{"compound": "S-for-Ge substitution at plane 2, site 4 (2 Ge + 2 Si coordination) in wide sample 1 of the a-Ti0.50(Si,Ge)0.50-on-Si0.5Ge0.5 contact", "method": "PET-MAD (a learned potential, unrelaxed)", "segregation energy from the bulk [eV]": -1.01}
{"compound": "Se for Si in the film (site 14, with 5 Ti and 3 Si as neighbours) at a contact of amorphous Ti0.50Si0.50 on Si, wide sample 5", "method": "r²SCAN (VASP, relaxed)", "segregation energy from the bulk [eV]": -1.46, "shift of the electron barrier [eV]": -0.0272, "volume added by the dopant [Å³]": 4.84}